Computed values

With r2SCAN+D3(BJ), we obtain for GaAlLi2C2 (P-4m2) a mixing enthalpy with respect to F-43m LiGaC and F-43m LiAlC of -0.732 meV atom⁻¹.